Formula  System  Functional  Shortest Zn-Rh distance from the solute [Å]  Shortest Zn-Al distance from the solute [Å]  Voronoi volume of the Zn solute [Å³]
Zn substituting for Rh at the Σ5 (310)[001] symmetric tilt grain boundary in RhAl with the CsCl structure  site of lowest segregation energy, one solute atom per 0.84 nm²  r2SCAN  2.45  2.60  14.9